compound  space group  system  experiment  functional  remark  result
MgZnSc4S8  F-43m  -  -  PBE0  -  computed band-gap energy 2.73 eV
SnSi3Ge4  P-43m  -  -  GFN1-xTB (tight binding)  -  volume 24.1 A^3/atom
Hg4Te3Se  No. 215  -  -  PBE  -  incompressibility 35 GPa
GaAlPSb  No. 160  Sn substituting for Al (Sn_Al), 1 in every 7 substituted  -  PBEsol+D3(BJ)  -  density of states within about 0.4 eV of the Fermi energy 0.131 states/eV per atom
wurtzite AlN (11-20) surface  -  6.2 Å thick  AlN (P63mc): electron affinity 1.9 eV  LDA  -  E_vac − E_CBM 3.19 eV
Au3CuIn2  P4mm  -  -  r2SCAN  -  unit cell dimension a 3.595 angstrom; c-axis length 8.490 angstrom
Ni2Au  No. 12  -  -  EAM (force field)  -  G_Hill 36.57 GPa; VRH-averaged elastic modulus E 100.3 GPa
Sn3C2Ge  P63mc  -  -  r2SCAN  -  unit cell dimension a 3.784 angstrom; c-axis length 19.19 angstrom
SnGeO4 (010) surface  No. 14  7.0 Å thick  -  revPBE  -  computed band-gap energy 1.34 eV
SrMgC2O6  No. 26  -  -  SevenNet-l3i5 (machine-learned potential)  -  volume 11.7 A^3/atom
A15 Nb3Al  No. 223  Zn substituting for Al (Zn_Al), 25% Zn doping  -  LDA  -  density of states within about 0.4 eV of the Fermi energy 1.265 states/eV per atom
Ge5SiN8  No. 6  Bi substituting for Ge (Bi_Ge) (site 1 of 5), 1 in every 10 substituted  -  MACE-MPA-0+D3(BJ) (machine-learned potential)  -  substitutional energy 3.79 eV
NbN (110) surface  No. 109  7.1 Å thick  -  SCAN  doubtful: it includes the strain energy of another functional's geometry  surface energy 2.91 J/m²
HfZrN2 (001) surface  No. 59  5.5 Å thick  -  PBE  -  mean nearest-neighbor separation 2.203 angstrom; film thickness measured between the outermost atomic centers 4.063 angstrom; minimum atomic pair distance r_min 2.187 angstrom
tetragonal chalcocite (Cu2S)  -  (001)-oriented surface, 7.8 Å thick  -  r2SCAN  -  surface energy 0.54 J/m²
HfO2  P42/nmc  (100) surface, 3.6 Å film  -  PBE  doubtful: it includes the strain energy of another functional's geometry  surface energy 0.84 J/m²